First-principles data

At the r2SCAN level, Ca8AuGa2 [C2/m] shows a nearest neighbours (Ca–Ga) of 3.04 Å and a nearest neighbours (Ca–Au) of 3.14 Å.
At the r2SCAN level, Fe₃Ni₁₂Pt [P4/mmm, No. 123] shows a mean Bader basin volume (Fe) of 10.2 Å³, a mean Bader basin volume (Ni) of 10.9 Å³ and a mean Bader basin volume (Pt) of 16.4 Å³.
According to r2SCAN, InGa [Pmmm, No. 47] has a formation energy of 0.1 eV per atom.
According to r2SCAN, Sr₂OsO₆ [P2₁/c, No. 14] has an electron density of states mass of 1.8 m_e, an effective density of conduction states at 300 K of 6.1e+19 per cm³, a distance to the next conduction band of 0.21 eV, a hole mass of 13 m_e, a hole density of states mass of 20 m_e and an effective density of valence states at 300 K of 2.2e+21 per cm³.
At the r2SCAN+rVV10 level, NdSBr [P2₁/c, No. 14] shows a field gradient Vzz (S) of -1.26 ×10²¹ V/m², a field gradient's asymmetry (S) of 0.85, a quadrupole coupling size (S) of 2.12 MHz, a highest NQR line (S) of 1.18 MHz, a field gradient Vzz (Br) of -10.4 ×10²¹ V/m² and a field gradient's asymmetry (Br) of 0.81.
According to r2SCAN+rVV10, SiBiP [P3m1, No. 156] has a reflectance (450 nm) of 41 %, a reflectance (550 nm) of 37 %, a reflectance (633 nm) of 26 % and a reflectance (650 nm) of 27 %.
At the r2SCAN level, La₆RhIrPt₂ [R3, No. 146] shows a permittivity at 633 nm (ε1) of -0.34 and a permittivity at 633 nm (ε2) of 14.
At the r2SCAN level, PbLuAuS₃ [Cmcm, No. 63] shows a hole mass (along b) of 0.35 m_e, a hole mass (along a) of 0.39 m_e and a hole mass (along c) of 2.4 m_e.
According to r2SCAN+rVV10, TcO₂F₃ [P1̄, No. 2] has a gap slope with pressure of -36.9 meV/GPa, a theoretical gap slope with log volume of 0.61 eV, a theoretical least direct gap slope with log volume of 0.62 eV and a hydrostatic bulk modulus of 16.5 GPa.
According to r2SCAN, Ni6CuAl [P4/mmm] has a bulk modulus of 203 GPa.
At the HSE06 level, C₉H₁₆B₉NO [P1̄, No. 2] shows a theoretical least direct gap of 3.86 eV and a theoretical band gap with spin-orbit coupling of 3.83 eV.
At the r2SCAN level, KCuPO₄ [Cmce, No. 64] shows a magnetic moment of 0.0 μB per atom.